Calculated properties

Task: estimate the PET-OMat-S (machine-learned potential) result for tetragonal Al₂AsSb (P-4m2, no. 115) (-1.2% uniaxial strain along [001]).
Answer: mean lattice thermal conductivity at 300 K 37.65 W/(m K), lattice thermal conductivity across the c axis at 300 K 39.83 W/(m K), lattice thermal conductivity along the c axis at 300 K 33.31 W/(m K) and mean lattice thermal conductivity at 300 K with a single isotope of each element 38.27 W/(m K)

Task: estimate the PBEsol result for Sc3PbC (Pm-3m).
Answer: lattice constant a 4.510 Å, density 6.411 g/cm³ and mean distance to the nearest neighbour 2.442 Å
As measured, it has a = 4.528 Å (cubic antiperovskite).

Q: What does PBE give for antifluorite Rb₂S?
A: The computed band gap is 1.96 eV.

Q: What does vdW-DF-cx give for tetragonal GeSiC₂ (P-4m2, no. 115)?
A: The volume is 11.3 Å³ per atom.